Computed values

Formula  Symmetry  Theory  Result
KCuAm2Se4  Cmcm  r2SCAN+rVV10  average Bader volume of K 21.0 Å^3; average Bader volume of Cu 14.5 Å^3; average Bader volume of Am 21.1 Å^3; average Bader volume of Se 33.3 Å^3
Rh4Ag3CaO12  Im-3  r²SCAN  average Bader volume of Ag 13.5 Å^3; average Bader volume of Ca 11.0 Å^3; average Bader volume of Rh 10.9 Å^3; average Bader volume of O 10.2 Å^3
Ga2PtRhFe2Ti2  P-4m2  r²SCAN  average Bader volume of Ti 9.2 Å^3; average Bader volume of Fe 13.1 Å^3; average Bader volume of Rh 18.5 Å^3; average Bader volume of Pt 20.8 Å^3; average Bader volume of Ga 12.6 Å^3
Zn2Ca8P  C2/m  r²SCAN  average Bader volume of Ca 25.4 Å^3; average Bader volume of Zn 61.0 Å^3; average Bader volume of P 44.9 Å^3
Ga8Mn4La  I4/mmm  r²SCAN  average Bader volume of La 21.8 Å^3; average Bader volume of Mn 13.5 Å^3; average Bader volume of Ga 17.5 Å^3
Sn2In6Mg3  P1  r²SCAN  average Bader volume of Mg 8.2 Å^3; average Bader volume of In 31.2 Å^3; average Bader volume of Sn 33.0 Å^3
ordered Hf0.25Ti0.75  P6_3/mmc  r²SCAN  average Bader volume of Hf 25.1 Å^3; average Bader volume of Ti 16.3 Å^3
Nb2Sc4Ge3C3  C2/c  r²SCAN  average Bader volume of Sc 10.5 Å^3; average Bader volume of Nb 13.5 Å^3; average Bader volume of Ge 24.8 Å^3; average Bader volume of C 14.9 Å^3
double perovskite OsInCa2O6  -  r²SCAN  average Bader volume of Ca 11.5 Å^3; average Bader volume of In 11.3 Å^3; average Bader volume of Os 10.7 Å^3; average Bader volume of O 12.9 Å^3
Fe4(C2O4)(PO4)2·2H2O  P2_1/c  r2SCAN+U+rVV10  average Bader volume of Fe 10.1 Å^3; average Bader volume of H 1.7 Å^3; average Bader volume of C 4.2 Å^3; average Bader volume of P 2.8 Å^3; average Bader volume of O 14.7 Å^3
Al2GaIr2FeTi3  Amm2  r²SCAN  average Bader volume of Ti 9.9 Å^3; average Bader volume of Fe 20.3 Å^3; average Bader volume of Ir 25.6 Å^3; average Bader volume of Ga 15.1 Å^3; average Bader volume of Al 8.3 Å^3
RhFeTiGe  F-43m  r²SCAN  average Bader volume of Ti 9.2 Å^3; average Bader volume of Fe 12.4 Å^3; average Bader volume of Rh 17.3 Å^3; average Bader volume of Ge 14.6 Å^3
FeCoCs2S4  Fddd  r2SCAN+rVV10  average Bader volume of Cs 37.2 Å^3; average Bader volume of Co 11.7 Å^3; average Bader volume of Fe 11.4 Å^3; average Bader volume of S 32.2 Å^3
ordered Mg1.5Zn3.5Cu  R-3m  r²SCAN  average Bader volume of Mg 6.7 Å^3; average Bader volume of Cu 16.6 Å^3; average Bader volume of Zn 18.7 Å^3
HfTl2Br4Cl2  C2/m  r2SCAN+rVV10  average Bader volume of Tl 31.1 Å^3; average Bader volume of Hf 11.9 Å^3; average Bader volume of Br 34.0 Å^3; average Bader volume of Cl 29.2 Å^3
Ca12MgAg6  Im-3  r²SCAN  average Bader volume of Ca 20.1 Å^3; average Bader volume of Mg 87.3 Å^3; average Bader volume of Ag 45.9 Å^3
Pd2Au8Zn  C2/m  r²SCAN  average Bader volume of Pd 15.3 Å^3; average Bader volume of Au 17.7 Å^3; average Bader volume of Zn 11.3 Å^3
YNb3P6O24  R3  r²SCAN  average Bader volume of Y 12.4 Å^3; average Bader volume of Nb 8.9 Å^3; average Bader volume of P 2.8 Å^3; average Bader volume of O 16.8 Å^3
Sr2Cu3AgGe4  P-4m2  r²SCAN  average Bader volume of Sr 18.1 Å^3; average Bader volume of Cu 16.3 Å^3; average Bader volume of Ag 20.4 Å^3; average Bader volume of Ge 21.6 Å^3
CoY2La2  C2/m  r²SCAN  average Bader volume of La 32.7 Å^3; average Bader volume of Y 29.8 Å^3; average Bader volume of Co 29.7 Å^3
InAu2RhBa6  R3  r²SCAN  average Bader volume of Ba 38.5 Å^3; average Bader volume of Rh 43.6 Å^3; average Bader volume of Au 44.2 Å^3; average Bader volume of In 57.4 Å^3
SnSc6Sb5  C2/m  r2SCAN+rVV10  average Bader volume of Sc 12.3 Å^3; average Bader volume of Sn 37.7 Å^3; average Bader volume of Sb 38.1 Å^3
AlCoMn2  F-43m  r²SCAN  average Bader volume of Mn 13.2 Å^3; average Bader volume of Co 15.7 Å^3; average Bader volume of Al 7.6 Å^3
Rb3OBr  Pm-3m  r2SCAN+rVV10  average Bader volume of Rb 29.5 Å^3; average Bader volume of O 20.4 Å^3; average Bader volume of Br 50.9 Å^3